Simulation summary

formula, symmetry, system, theory, remark, result
Ru(101̄1) slab with an Al(CH₃) adsorbate layer, -, surface cell area 0.93 nm², rev-vdW-DF2, -, work function (1.1 per nm²) 5.07 eV; mean Bader charge per adsorbate (1.1 per nm²) 1.13 e; work function (2.2 per nm²) 5.03 eV; mean Bader charge per adsorbate (2.2 per nm²) 1.13 e; work function (5.4 per nm²) 4.94 eV; mean Bader charge per adsorbate (5.4 per nm²) 1.12 e
cubic Mo (molybdenum), Im3̄m, "free-standing 1.12 nm thick (110) film, 5 atomic layers thick, top surface covered by an ordered hydrogen overlayer at 7.1 atoms nm⁻²", DFT (r2SCAN), this method missed its lab check on elements' work functions, work function (mean of the top and bottom faces) 4.55 eV
adsorbed layer of N atoms on Ir(111), -, surface cell area 1.03 nm², rev-vdW-DF2, -, work function (13.6 per nm²) 7.23 eV; mean Bader charge per adsorbate (13.6 per nm²) -0.60 e; work function (15.5 per nm²) 7.52 eV; mean Bader charge per adsorbate (15.5 per nm²) -0.58 e
surface-bound C₆H₆ on the Si-terminated (112) plane of tetragonal-phase MoSi₂, -, surface cell area 1.65 nm², rev-vdW-DF2, -, work function (0.6 per nm²) 4.35 eV; mean Bader charge per adsorbate (0.6 per nm²) -1.00 e; work function (1.2 per nm²) 4.26 eV; mean Bader charge per adsorbate (1.2 per nm²) -1.01 e; work function (1.8 per nm²) 4.27 eV; mean Bader charge per adsorbate (1.8 per nm²) -1.01 e
adlayer of vtms on Cu(111), -, "1.41 nm² cell, vtms: vinyltrimethylsilane, SiC5H12", rev-vdW-DF2, at best metastable in rev-vdW-DF2, work function (2.8 per nm²) 3.62 eV; mean Bader charge per adsorbate (2.8 per nm²) -0.16 e